Simulation summary

LaBr₃(10-11)/GaAs(110) interface, coincidence cell 3 by r²SCAN+rVV10 => work of separation 0.368 J/m², shortest distance across 2.55 Å, interface dipole 0.192 eV
P6/mmm ZrB2(10-11) on Cmcm CaSO4(001) by r²SCAN+rVV10 => shortest distance across 2.32 Å, interface dipole 0.416 eV
Ta₂C(0001)/KF(100) interface by r²SCAN+rVV10 => shortest distance across 2.19 Å, interface dipole 4.49 eV
La₃Ga₄ (Immm, #71) by r²SCAN+rVV10 => energy of formation -0.75 eV/atom
Zr(10-10)/CaCN₂(01-12) interface by r²SCAN+rVV10 => shortest distance across 2.22 Å, interface dipole 1.69 eV
Cmcm ZrSi2(010) on R-3m BaTiF6(10-10) by r²SCAN+rVV10 (remark: this method failed a lab check: work of separation) => work of separation 1.16 J/m²
F-43m BAs(111)A on P63/mmc BN(0001), fit 2 by r²SCAN+rVV10 => work of separation 0.397 J/m², shortest distance across 3.35 Å, interface dipole 0.353 eV
Fm-3m NiSi2(111) on P21/m TaSe3(001) by r²SCAN+rVV10 => work of separation 0.701 J/m², shortest distance across 2.35 Å, contact potential -0.886 eV
In₀.₃₁₂₅Al₀.₃₁₂₅Ga₀.₃₇₅N/AlₓGa₁₋ₓN (x = 0.5) heterojunction, coherently strained to (0001)-oriented GaN by HSE06 + SOC => electron barrier from the first layer into the second 1.04 eV, calculated first layer's gap 2.72 eV, calculated second layer's gap 4.12 eV
Fm-3m TiN(100) on P212121 Rb2S5(001) by r²SCAN+rVV10 with HSE06 band edges (remark: this method failed a lab check: a barrier's change between two metals on one substrate) => electron barrier 1.66 eV, hole barrier 1.09 eV
NaErS₂(0001)/ZnO(0001)B interface, coincidence cell 2 by r²SCAN+rVV10 => work of separation 1.56 J/m², shortest distance across 2.26 Å
bilayer with GaS on top of Cu₂WS₄ by r²SCAN+rVV10 with HSE06 band edges (remark: this method failed a lab check: barrier for holes) => hole barrier from the lower sheet into the upper 0.493 eV